First-principles data

| crystal | symmetry | case | method | remark | principal ¹⁷O hyperfine value (smallest in size) [MHz] | principal ¹⁷O hyperfine value (middle in size) [MHz] | principal ¹⁷O hyperfine value (largest in size) [MHz] | core-polarization part of the isotropic ¹⁷O hyperfine coupling [MHz] |
|---|---|---|---|---|---|---|---|---|
| α-quartz SiO$_{2}$ | P3$_{2}$21 | Ga$_\text{Si}$, charge +1, spin 1, about C1 symmetry, nucleus: O with 2 Si at 1.59 to 1.64 Å, 2.48 Å from the atom with the most spin | HSE | HSE06, which gave the structure, may spread the hole too far | 8.16 | 8.31 | -26.3 | 9.56 |